Calculated properties

When TaReS2Se2 in R3m is calculated with MACE-MPA-0 (machine-learned potential) (remark: doubtful: it includes the strain energy of another functional's geometry), the energy of formation is -0.53 eV/atom. When GeSiCSn in P3m1 is calculated with r2SCAN (remark: doubtful: it includes the strain energy of another functional's geometry), the energy of formation is 0.36 eV/atom. When AgCu3Se2 in R-3m is calculated with r2SCAN, the energy of formation is -0.05 eV/atom. We ran LDA on MnNi3N in P4/mmm (remark: doubtful: it includes the strain energy of another functional's geometry) and found that its energy of formation is -0.19 eV/atom.